trigonal MgTiTa$_{2}$N$_{4}$ (magnesium titanium tantalum nitride) (P$\bar{3}$m1); r2SCAN; D$_{calc}$: 10.05 g/cm³; signed distance to the hull of all other phases (positive above): 34 meV per atom; atomization energy per atom: 6.69 eV/atom; electronic DOS g(E$_{F}$): 0.14 per eV per atom
monoclinic KNa$_{3}$GeNb$_{2}$TeO$_{12}$ (C2/m), temperature: 1200; PET-MAD corrected by r2SCAN, by classical dynamics; average coefficient of linear thermal expansion between 300 K and 1200 K from MD simulations using a DFT-corrected machine-learning potential: 9.6 ppm/°C